{"formula": "Mo4IrPt3", "sg": "Amm2", "xc": "HSE03+SOC", "volume per atom [Å³/atom]": 14.8}
{"formula": "orthorhombic CdSr2AsSb", "sg": "Cmc2_1", "case": "under biaxial strain of +1% in the (010) plane", "xc": "GGA-PBEsol", "calculated bandgap [eV]": 0.38}